Computed values

compound & space group & system & theory & remark & result \\
\hline
CuGa2AsSe2 & I-4m2 & As antisite on the Se site & r²SCAN with HSE06 band edges & further charges may be stable & unpaired electron number in the q = 0 state 1; unpaired electron number in the q = -1 state 0.00 \\
C20H14N2O2 & P-1 & O-site Cl, on the 2i (0.4, 0.92, 0.67) site & r²SCAN+rVV10 with HSE06 band edges & further charges may be stable & unpaired electron number in the q = +1 state 0.00; unpaired electron number in the q = 0 state 1 \\